Computed values

reactant complex (RC) of the protolysis Ta(CH₃O)₃(NH₂)₂(g) + NH₃(g) → Ta(CH₃O)₂(NH₂)₃(g) + CH₃OH(g), spin singlet / ωB97X-D3(BJ) / H-O distance (bond that the reaction forms): 2.51 Å / H-O Mayer bond order (bond that the reaction forms): 0.00
the transition state of the gas-phase protolysis Rh(C2H4)2(acac) + HBr → Rh(C2H4)2Br + Hacac, singlet path; Hacac: acetylacetone (enol), acac: acetylacetonate / ωB97X-D3(BJ) / H-O distance (forming bond): 1.19 Å / H-O Mayer bond order (forming bond): 0.42
product adduct Ti(CH₃CH(CH₃)O)3(CH₃O)···CH₃CH(CH₃)OH of the gas-phase protolysis of Ti(CH₃CH(CH₃)O)4 by CH₃OH, spin singlet / ωB97X-D3(BJ) / H-O distance (bond that the reaction forms): 0.97 Å / H-O Mayer bond order (bond that the reaction forms): 0.91
product complex of the gas-phase protolysis Ru(acac)2(CO)2 + HI → Ru(acac)I(CO)2 + Hacac, singlet; Hacac: acetylacetone (enol), acac: acetylacetonate / ωB97X-D3(BJ) / H-O distance (bond that the reaction forms): 1.00 Å / H-O Mayer bond order (bond that the reaction forms): 0.90